Computed values

[rev-vdW-DF2] SiH3Cl adsorbed on Si-terminated Mo3Si(110) precovered with 3.7 PF3 per nm², 1.35 nm² cell (remark: the layer rearranges into a higher form than its reference, and a lower one may exist): shortest Si–Mo bond length between adsorbate and surface = 2.59 Å, nearest-neighbor distance from adsorbate Si to surface Si = 2.71 Å, shortest H–Mo bond length between adsorbate and surface = 1.81 Å, longest Si-H bond length in the adsorbate = 1.71 Å, Si–Cl bond length in the adsorbate = 2.10 Å
[r²SCAN] an N dangling bond (backed by three Ga) with Se in place of the N near the interface of Al2SiO5 on GaN(0001), 1.2 Å into the GaN from interface 2, the N face, (000-1), of GaN against Al2SiO5 (remark: one site in one model; a metastable level in HSE06; includes a wider rearrangement of the stack; the carrier is trapped on other atoms nearby; the same calculation in HSE06 missed its lab check): thermodynamic charge-state transition energy (+1/0) from the valence band top of GaN = 0.38 eV
[a mean-field microkinetic model on RPBE//rev-vdW-DF2 (worse than guessing on published processes)] MoF6/N2H4 thermal ALD of Mo2N on Mo/N-terminated β-Mo2N(001), doses: 10 Pa for 2 s then 100 Pa for 10 s, with 5 s purges (remark: this model missed its lab check; the model lacks some of a nitride's states, so a lack of growth may be false; saturation is unsure, as dense layers rebuild the surface; no growth of Mo2N; that may be false, as this functional puts deposition too far uphill): net growth per cycle (GPC) of Mo at 300 °C = 0.00 atoms/nm², net growth per cycle (GPC) of N at 300 °C = 0.00 atoms/nm², net growth per cycle (GPC) of Mo at 400 °C = 0.00 atoms/nm², net growth per cycle (GPC) of N at 400 °C = 0.00 atoms/nm²
[r²SCAN] cubic OsSi [Pm-3m], free-standing [100] nanowire (d = 0.57 nm), 6-atom Os3Si3 repeat unit: fractional coordination loss 1 − ⟨Z⟩/Z_bulk of the ideal cut (neighbors within 3.05 Å) = 43 %, undercoordinated atom fraction (as cut, before relaxation) = 100 %